CH3C(O)2CHC(CH3)O adsorbed on Mo(321) / rev-vdW-DF2 (remark: this method missed its lab check; some starts fell apart, so it may be short-lived) / formation energy E_f with respect to gaseous CH₄, H₂O and H₂ 1.38 eV
CH₃N(CH₂)CH₃ adsorbed on the Ru (0001) facet / optB88-vdW//rev-vdW-DF2 (remark: the same calculation in rev-vdW-DF2 missed its lab check) / formation energy E_f with respect to gaseous CH₄, NH₃ and H₂ 1.58 eV